{"compound": "layer-ordered wurtzite AlN with all dopants in every second basal plane (Mg on 12.5% and Hf on 12.5% of all cation sites)", "system": "relaxed lattice, Al36Mg6Hf6N48 simulation cell", "method": "r2SCAN+rVV10", "effective coordination number of N": 3.9, "d_mean(N), bond length [Å]": 1.929}
{"compound": "4H-carborundum", "system": "N on the C site next to P on the C site (N(C)–P(C)), 4H polytype, charge +1, spin 1/2, on the hexagonal site of C and the hexagonal site of C, about C1 symmetry, nucleus: P with 4 Si at 2.15 to 2.20 Å, part of the defect, 2.2 Å from the atom with the most spin", "method": "DD-PBE0 on HSE06 geometries", "remark": "sensitive to the k-mesh; the isotropic part lacks core polarization", "³¹P Fermi contact hyperfine constant [MHz]": 112, "dipolar ³¹P hyperfine coupling T (A∥ = A_iso + 2T) [MHz]": 3.29}
{"compound": "gas-phase dissociative electron attachment e⁻ + SiF3(OtBu) → SiF2(OtBu) + F⁻", "method": "ωB97M-V//ωB97X-D3(BJ)", "remark": "not checked against measurements", "reaction threshold energy from thermochemistry at 0 K [eV]": 3.74}
{"compound": "P on the Ru site at the coincidence interface between RuAl(110) and Ta-terminated TaN(0001) in the WC structure", "system": "1 solute per 1.51 nm², 6:10 surface unit cell match, twist angle 24.7°, TaN strain 1.6% and -0.5%", "method": "RPBE", "remark": "the same calculation in r2SCAN missed its lab check; an idealized interface, with no sites tried inside the TaN; a lower, rearranged form isn't counted; the conductor would break within itself first", "Rice-Wang change in work of separation per solute atom, solute on the TaN fracture surface (negative if embrittling) [eV]": -2.05}
{"compound": "one He atom on free-standing monolayer h-BN with a triangular nine-atom hole (six B and three N) whose 9 rim atoms each carry one H", "method": "HSE06-D3(BJ) on r2SCAN+rVV10 geometries", "remark": "r2SCAN+rVV10 missed its lab check on the few such cases measured; partly strain, at r2SCAN+rVV10's lattice constant", "transition-state energy ETS for crossing the membrane, relative to the free gas [eV]": 0.004, "penetration barrier relative to the physisorption minimum [eV]": 0.027}
{"compound": "Σ53 (950)[001] symmetric tilt grain boundary in bcc Mo", "method": "r²SCAN", "remark": "this method missed its lab check", "grain boundary energy [J/m^2]": 2.231, "excess volume per unit area [Å]": 0.25}
{"compound": "gas-phase reaction WEt6 + H2O → WEt5(OH) + C2H6", "method": "ωB97M-V//PBE0-D3(BJ)", "remark": "not checked against measurements; the barrier from the reactants' complex may be much higher", "ΔH‡ (298 K), one step, relative to separated reactants [kJ/mol]": 57.5, "apparent Gibbs free energy barrier of the single step at 298 K and 1 bar, relative to infinitely separated reactants [kJ/mol]": 104, "apparent Gibbs free energy barrier of the single step at 500 K and 1 bar, relative to infinitely separated reactants [kJ/mol]": 136, "apparent Gibbs free energy barrier of the single step at 700 K and 1 bar, relative to infinitely separated reactants [kJ/mol]": 167}
{"compound": "gold dialuminide", "space_group": "Fm-3m, No. 225", "system": "H interstitial defect (H(i)), H at its preferred site, with 1 Au and 2 Al in its coordination shell", "method": "r²SCAN", "partial charge on hydrogen from Bader analysis [e]": -0.61, "V_Bader(H) [Å3]": 6.6}
{"compound": "Al7BN8", "space_group": "Cm, No. 8", "system": "O on the N site (O(N)), ordered alloy, 2a site coordinated by 1 B and 3 Al at an average distance of 1.83 Å", "method": "DD-RSH-CAM", "remark": "this charge state isn't settled", "shortest O–Al bond length, q = +1 [Å]": 1.81, "Δr(O) from the lattice site, q = +1 [Å]": 0.53, "shortest O–Al bond length, q = -1 [Å]": 1.80, "Δr(O) from the lattice site, q = -1 [Å]": 0.53}
{"compound": "parallel-stacked bilayer WSe2 in AbA BcB registry", "system": "0.5 GPa out-of-plane compression, bottom-to-top site notation, anions capitalized", "method": "optB86b-vdW", "remark": "not checked against measurements; sensitive to the choice of valence shells", "d_int (distance between the layers' facing atomic planes) [Å]": 3.132}
{"compound": "elementary step SiHBr2* → SiBr2* + H* over the silicon-terminated (021) facet of C49-phase TiSi2 (axis convention a < c < b)", "method": "r2SCAN+rVV10//rev-vdW-DF2", "remark": "the same calculation in rev-vdW-DF2 missed its lab check", "forward activation barrier from the adsorbed reactant [eV]": 0.52}
{"compound": "low-density amorphous structure of InGaZnO4 at 4.75 grams per cubic centimetre", "system": "O atom (bonded to 1 In, 1 Ga and 1 Zn at 1.84 to 2.12 Å), defect-free, melt-quenched sample 8", "method": "HSE06 on r2SCAN geometries", "remark": "such values missed their lab check; a learned potential made the glass", "¹⁷O NMR quadrupolar coupling parameter C_Q [MHz]": -4.42}
{"compound": "gas-phase dissociation Ru(allyl)Br(CO)⁺ → Ru(allyl)(CO)⁺ + Br", "method": "ωB97M-V//ωB97X-D3(BJ)", "remark": "not checked against measurements", "reaction energy for dissociation at 0 K [eV]": 2.13}
{"compound": "Pd5InP", "space_group": "P4/mmm, No. 123", "system": "r2SCAN lattice parameters and atomic positions", "method": "r²SCAN", "a-axis ρ₀λ figure of merit in the constant-mean-free-path approximation [×10⁻¹⁶ Ω m²]": 36.2, "ρ₀λ product along c (constant mean free path approximation) [×10⁻¹⁶ Ω m²]": 22.1, "ρλ product (constant mean free path, from the direction-averaged conductivity) [×10⁻¹⁶ Ω m²]": 29.9}
{"compound": "Ti-terminated C49 TiSi2(010) / 7 atomic planes of N-terminated rock-salt TiN(111) / Ti-terminated C49 TiSi2(010) junction", "system": "stacking listed from the bottom, 3:5:3 coincidence supercell, up to 2.2% strain, close-packed rows aligned", "method": "r²SCAN", "remark": "an idealized interface; a lower structure may exist", "bottom TiSi2 net charge per area (Bader partitioning) [e/nm²]": 9.8, "net charge per unit area of the TiN from Bader analysis [e/nm²]": -19.6, "Bader-partitioned net charge per unit area of the upper TiSi2 [e/nm²]": 9.8}
{"compound": "one H trapped in an O vacancy in amorphous In2O3", "method": "HSE06 (relaxed in HSE06)", "remark": "a learned potential made the glass; not checked against measurements; the RPA puts such levels lower in energy; only 7 of 21 sites gave a value; leaves out sites that trap nothing; some of its traps are shallow in r2SCAN, and may ionise in a larger cell", "std. dev. of the charge-state transition level ε(+1/-1) over sites [eV]": 0.13, "transition energy E(+1/-1), standard deviation over sites, after any downhill jump in each charge state [eV]": 0.17}
{"compound": "CH3NH2* → CH3* + NH2* step on Si-terminated RhSi(011), MnP prototype, with b < a < c", "method": "rev-vdW-DF2", "remark": "this method missed its lab check", "forward activation barrier from the adsorbed reactant [eV]": 1.80, "apparent activation energy relative to the gas-phase reactant [eV]": 0.35}
{"compound": "amorphous Al2O3 with 7.2 OH per 100 Å² of surface", "system": "tricarbonyl(1,3-cyclohexadiene)ruthenium adsorbed, 1.11 nm² slab cell, gas phase at 10 Pa", "method": "transition-state theory on r2SCAN+rVV10", "remark": "not checked against measurements; one patch of a glass that a learned potential made; the slab has a lower form", "log10 θeq of the intact molecule at 250 °C, neglecting reactions": -6.2}
{"compound": "intermediate in the gas-phase ligand-exchange reaction Ni(CH2CHCH2)2 + AlH3 → NiH(CH2CHCH2) + AlH2(CH2CHCH2)", "system": "singlet, both breaking and forming bonds present", "method": "ωB97X-D3(BJ)", "Ni–C distance (bond broken in the reaction) [Å]": 2.10, "bond order (Mayer) of the Ni–C bond broken on going from reactants to products": 0.89, "Al–H distance (bond broken in the reaction) [Å]": 1.78, "bond order (Mayer) of the Al–H bond broken on going from reactants to products": 0.42, "d(Ni–H) for the bond formed by the reaction [Å]": 1.55, "Mayer bond order of the new Ni–H bond made by the reaction": 0.55}
{"compound": "amorphous In-Ga-Zn oxide (In:Ga:Zn = 4:1:1)", "system": "In atom (neighbours O at 2.09, 2.10, 2.12, 2.17 and 2.33 Å; nearest metal Ga at 3.14 Å; 2.46 Å from the defect) at an O vacancy (charge +1; the missing O was bonded to 3 In and 2 Zn; nearest metals In at 2.4 Å, Zn at 2.4 Å, In at 2.5 Å, Zn at 2.5 Å and In at 2.6 Å)", "method": "HSE06 on r2SCAN geometries", "remark": "a learned potential made the glass; it may ionize in a larger cell; this form is never the stable one in HSE06", "atomic s spin population ρs in the PAW sphere [electrons]": 0.007, "l = 1 projected spin population in the atom's PAW augmentation sphere [electrons]": 0.002, "nd↑ − nd↓ in the atom's PAW sphere [electrons]": 0.001}
{"compound": "uncovered (0001) face of ruthenium", "system": "surface Ru atom (bonded to 9 Ru, and to Mo of the adsorbate; level with the adsorbate-free surface's top heavy atom; one of 2 alike) beside intact adsorbed Mo(C6H6)2, at a coverage of 0.99/nm²", "method": "r2SCAN on r2SCAN+rVV10 geometries", "remark": "partly dissociated, with a bond stretched by over 18%; at best metastable, as a reacted form is lower", "Q_Bader of Ru (ground state) [e]": -0.15, "atoms-in-molecules (AIM) charge on Ru with the core vacancy present and its charge counted [e]": -0.43}
{"compound": "monoclinic P21/c phase of Hf0.5Zr0.5O2 with 3.12 cat.% Ge and an uncompensated O-vacancy site fraction of 3.12%", "system": "unstressed, disorder represented by a single Zr16Hf15GeO62 quasirandom cell", "method": "r²SCAN", "remark": "not checked against measurements", "tr(ε^S)/3 (static, relative)": 19.0, "orientationally averaged ε∞": 4.85, "lowest principal static dielectric constant at constant strain": 15.7, "middle principal static relative permittivity at fixed strain": 19.6, "highest principal static relative permittivity at constant strain": 21.8}
{"compound": "Mo2C", "space_group": "Pbcn", "method": "r2SCAN+rVV10//rev-vdW-DF2", "remark": "not checked against measurements", "formation free energy at 200 °C including harmonic vibrational contributions [eV/atom]": -0.168, "formation free energy at 300 °C including harmonic vibrational contributions [eV/atom]": -0.169, "formation free energy at 400 °C including harmonic vibrational contributions [eV/atom]": -0.170}
{"compound": "gaseous tetraethoxohafnium (Hf(OEt)4)", "system": "C atom (bonded to 2 H, O and C; one of 4 alike), isolated molecule", "method": "r2SCAN on r2SCAN+rVV10 geometries", "Q_Bader of C (ground state) [e]": 0.59, "atoms-in-molecules (AIM) charge on C with the core vacancy present and its charge counted [e]": -0.54, "CLS_max − CLS_min for C 1s over like atoms (initial state) [eV]": 0.12}